First-principles data

| Formula | Space group | Method | Result |
|---|---|---|---|
| ZrGa₂Ge (zirconium gallium germanide) | P4/mmm | PBEsol | single-crystal elastic constant C33 128.1 GPa; single-crystal elastic constant C44 51.05 GPa; Drude plasma energy ħω_p averaged over directions 7.048 eV; basal-plane Drude plasma energy ħω_p 7.420 eV; intraband plasma energy for polarisation parallel to the c axis 6.236 eV; ⟨ρλ⟩ (orientational average) 9.045 10⁻¹⁶ Ω m² |
| Pb2Si | I-4m2 | PBEsol | single-crystal elastic constant C33 50.60 GPa; single-crystal elastic constant C44 16.76 GPa; VRH Poisson's ratio 0.354; polycrystalline longitudinal sound velocity 2.770 km s⁻¹; polycrystalline transverse sound velocity 1.316 km s⁻¹; Debye temperature ΘD from the average sound velocity 137.0 K |
| CoSiN2 | P63/mmc | HSE06 | single-crystal elastic constant C33 756.2 GPa; single-crystal elastic constant C44 66.52 GPa; VRH Poisson's ratio 0.319; polycrystalline longitudinal sound velocity 8.111 km s⁻¹; polycrystalline transverse sound velocity 4.181 km s⁻¹; Debye temperature ΘD from the average sound velocity 656.5 K |
| intermetallic NbCuAl | P6₃/mmc | PBEsol | single-crystal elastic constant C33 261.8 GPa; single-crystal elastic constant C44 108.5 GPa; Drude plasma energy ħω_p averaged over directions 3.057 eV; basal-plane Drude plasma energy ħω_p 1.960 eV; intraband plasma energy for polarisation parallel to the c axis 4.511 eV; ⟨ρλ⟩ (orientational average) 20.37 10⁻¹⁶ Ω m² |